aqueous-phase [Ni(C3H6NO3)(H2O)4]+, octahedral, triplet, ligand bound by 1 amine N and 1 carboxyl O, protonated at alcohol O; ligand, in any protonation state: L-serinate; ωB97M-V/SMD//B3LYP-D4 with no outer waters; HOMO energy -9.682 eV; LUMO energy (may be a diffuse state) 0.540 eV; continuum solvation energy -401.0 kJ/mol; dipole moment (about the center of mass) 16.92 D
aqueous-phase [Pb(H3SiO4)(H2O)3]+, distorted seesaw, singlet, ligand bound by 1 O, protonated at O ×3; ligand, in any protonation state: silicate; ωB97M-V/SMD//B3LYP-D4 with no outer waters; HOMO energy -10.775 eV; LUMO energy (may be a diffuse state) 0.526 eV; continuum solvation energy -372.9 kJ/mol; dipole moment (about the center of mass) 10.31 D
aqueous [Cu(C7H4O3)(H2O)4] complex, octahedral, doublet, ligand bound by 1 carboxyl O and 1 phenolic O; ligand, in any protonation state: salicylate; ωB97M-V/SMD//B3LYP-D4 with no outer waters; HOMO energy -8.021 eV; LUMO energy (may be a diffuse state) -0.067 eV; continuum solvation energy -194.3 kJ/mol; dipole moment 15.65 D
[As(C2H4NO2)(OH)5]- in aqueous media, octahedral, singlet, ligand bound by 1 amine N; ligand, in any protonation state: glycinate; ωB97M-V/SMD//B3LYP-D4 with no outer waters; HOMO energy -9.897 eV; LUMO energy (may be a diffuse state) 0.684 eV; continuum solvation energy -320.7 kJ/mol; dipole moment (about the center of mass) 9.80 D
aqueous [RuI(H2O)5]²⁺ ion, spin-1/2 octahedral complex; ωB97M-V/SMD//B3LYP-D4 with no outer waters; HOMO energy -9.218 eV; LUMO energy (may be a diffuse state) -1.808 eV; continuum solvation energy -977.1 kJ/mol; dipole moment (about the center of mass) 17.88 D
aqueous [Zr(C2H4NO2)2(OH)2(H2O)] complex, capped octahedral, singlet, ligand bound by 2 amine N and 2 carboxyl O; ligand, in any protonation state: glycinate; ωB97M-V/SMD//B3LYP-D4 with no outer waters; HOMO energy -10.210 eV; LUMO energy (may be a diffuse state) 0.646 eV; continuum solvation energy -204.0 kJ/mol; dipole moment 16.12 D
aqueous-phase [Sn(NO3)(H2O)3]+, roughly square pyramidal, singlet, ligand bound by 2 O; ligand, in any protonation state: nitrate; ωB97M-V/SMD//B3LYP-D4 with no outer waters; HOMO energy -10.446 eV; LUMO energy (may be a diffuse state) 0.267 eV; continuum solvation energy -371.3 kJ/mol; dipole moment (about the center of mass) 14.08 D
aqueous [Mn(NO3)(OH)(H2O)4] complex, octahedral, sextet, ligand bound by 1 O; ligand, in any protonation state: nitrate; ωB97M-V/SMD//B3LYP-D4 with no outer waters; HOMO energy -8.657 eV; LUMO energy (may be a diffuse state) 0.562 eV; continuum solvation energy -191.2 kJ/mol; dipole moment 14.12 D